Formula & Case & Theory & Remark & Quadrupole coupling C_Q of ¹⁷O [MHz] & Field-gradient asymmetry η \\
\hline
low-density a-InGaZnO$_{4}$ (ρ = 5.24 g/cm³) & O atom (neighbours Ga at 1.90 Å (which has 4 O), Ga at 1.93 Å (5 O), In at 2.06 Å (4 O); 2.32 Å from the defect) at an O vacancy (charge +2; the missing O was bonded to 1 In, 1 Ga and 1 Zn; nearest metals Ga at 2.1 Å, In at 2.4 Å, Zn at 2.4 Å, Zn at 2.8 Å and In at 3.2 Å) & r2SCAN meta-GGA & such values missed their lab check; a learned potential made the glass & 6.27 & 0.05 \\